Q: What does HSE06 on r2SCAN geometries give for a Zn atom (bonded to 5 O; to 4 O without the defect; 3.47 Å from the defect) at interstitial H (charge -1; as H on metal; nearest metals Ga at 1.7 Å, Zn at 1.8 Å, Ga at 2.9 Å, Zn at 2.9 Å and Ga at 3.2 Å) in amorphous InGaZnO4 (a-InGaZnO4) (remark: such values missed their lab check; a learned potential made the glass; usually not the lowest form at this charge)?
A: The nuclear quadrupole coupling constant C_Q of ⁶⁷Zn is 26.5 MHz.

Q: What does ωB97M-V//r2SCAN+rVV10 give for a full inhibitor layer of butanoic acid (bound by nPrCOOH + OH* → C4H7O2* + H2O) on amorphous SiO2 with 4.1×10¹⁴ OH/cm² (1.45 nm² supercell, coverage of 3.4 molecules/nm²) (remark: r2SCAN+rVV10 missed its lab check on layers' densities and losses; one patch of a glass that a learned potential made; the slab has a lower form)?
A: The mean reaction energy per molecule is -0.09 eV and the reaction energy of putting back the most weakly held molecule is -0.08 eV.